| compound | case | method | remark | electron barrier from the Fermi level to the oxide's CBM [eV] |
|---|---|---|---|---|
| stack of orthorhombic Hf0.5Zr0.5O2 between TiN(111) electrodes | interface (2) | r2SCAN meta-GGA | one small model of the interface; the same calculation in HSE06 failed its lab check | 0.55 |